monoclinic C4H9NO4Se [Pc, monoclinic] (P = 4.5 GPa) was studied in B3PW91, where its computed smallest direct gap equals 5.226 eV.
rhombohedral Pb4CdSe3Te2 [R-3m, rhombohedral] was studied in PBE0, where its computed smallest direct gap equals 1.671 eV.
Within TASK, triclinic C6H6In2F2O4 [P-1, triclinic] is found to have a computed smallest direct gap of 4.253 eV.
rhombohedral PtZr3S6Se2 [R-3m, rhombohedral] (uniaxial ε_[0001] = +1.6%, ε⊥ = 0) was studied in HSE06, where its computed smallest direct gap equals 1.250 eV, its energy relative to the unstrained cell equals 1.313 meV/atom and its uniaxial stress, positive in tension equals 1.227 GPa.
hexagonal LuGaO3 [P63/mmc, hexagonal] was studied in HSE06@PBE, where its computed smallest direct gap equals 4.546 eV.
tetragonal PbO2 [I41/amd, tetragonal] (+2% (100) biaxial strain) was studied in HSE06 (remark: doubtful), where its computed smallest direct gap equals 1.213 eV.
tetragonal Zn2PbSe4 [I-4, tetragonal] (keeping the Zn2SnSe4 lattice) was studied in GW (G0W0 from HSE06), where its computed smallest direct gap equals 1.088 eV.
When Cu2ZnSn(S0.25Se0.75)4 (alloy, kesterite, I-4) is measured, the optical gap is 1.1 eV (film, solar cell absorber, S/(S+Se) ratio by EDS, external quantum efficiency). Cu2ZnSnSSe3 [P1] was studied in mBJ, where its computed smallest direct gap equals 0.463 eV.